{"compound": "hydroxyl-covered monoclinic HfO2(001) with 7.6 bridged OH groups per nm²", "system": "band of the antisymmetric Mo-O stretch of O bonded to two Hf and Mo (mixed with the skeletal bend at Hf bonded to seven O; skeletal bend at Mo bonded to five O; the higher in wavenumber of 2 such; one mode per cell) at the reacting site after the step O-H* + O-MoO2Cl* → (O)2MoO2* + HCl (earlier: MoO2Cl2 binds at O-H and loses Cl as HCl), A_cell = 1.1 nm²", "method": "r2SCAN+rVV10", "remark": "the product may have lower forms", "average bond length for the stretching mode [Å]": 1.938, "interatomic force constant along the bond axis, from the Cartesian Hessian [eV/Å²]": 14.0}
{"compound": "α-cristobalite SiO2(101) with 4.9 single silanols per nm²", "system": "band of the antisymmetric Hf-Cl stretch of Cl bonded to Hf (one mode per cell) at the reacting site before the step O-HfCl3* + iPrOH → O-HfCl2(OiPr)* + HCl (earlier: HfCl4 binds at O-H and loses Cl as HCl), 1.6 nm² cell", "method": "rev-vdW-DF2", "remark": "such values missed their lab check in r2SCAN+rVV10; less sure, as it couples to atoms that were held", "harmonic wavenumber [cm⁻¹]": 348}